Na2CrH2F8 [C2/m, no. 12] by r²SCAN+U shifted to the HSE06 gap -> refractive index at 589 nm (at 28° from c) 1.46, refractive index at 589 nm (along b) 1.53, refractive index at 589 nm (at 53° from a) 1.53
Ca5Sn2Te2 [Cmce, no. 64] by r²SCAN+rVV10 shifted to the HSE06 gap -> refractive index at 589 nm (along a) 3.96, refractive index at 589 nm (along b) 3.66, refractive index at 589 nm (along c) 3.89
sodium dihydrogen phosphide [C2/c, no. 15] by r²SCAN shifted to the HSE06 gap -> refractive index at 589 nm (at 51° from c) 2.00, refractive index at 589 nm (along b) 2.00, refractive index at 589 nm (at 37° from a) 2.17
C10H2I2O2S2 [P21/c] by r²SCAN+rVV10 shifted to the HSE06 gap -> refractive index at 589 nm (at 3° from a) 2.03, refractive index at 589 nm (nearly perpendicular to the ab plane) 2.62, refractive index at 589 nm (along b) 2.72
C20H26N4 [P-1, no. 2] by r²SCAN+rVV10 shifted to the HSE06 gap -> refractive index at 589 nm (at 54° from a) 1.65, refractive index at 589 nm (at 20° from b) 1.74, refractive index at 589 nm (at 41° from a) 1.86
NiP2TeO9 [Pnma, no. 62] by r²SCAN+U shifted to the HSE06 gap -> refractive index at 589 nm (along a) 1.75, refractive index at 589 nm (along b) 1.73, refractive index at 589 nm (along c) 1.70
NaBi2FeO6 [R3, no. 146] by r²SCAN+U shifted to the HSE06 gap -> refractive index at 589 nm (across c) 2.77, refractive index at 589 nm (along c) 2.58
Tl3CrBr6 [P2_1/c, no. 14] by r²SCAN+U+rVV10 shifted to the HSE06 gap -> refractive index at 589 nm (at 28° from a) 2.39, refractive index at 589 nm (at 58° from c) 2.44, refractive index at 589 nm (along b) 2.58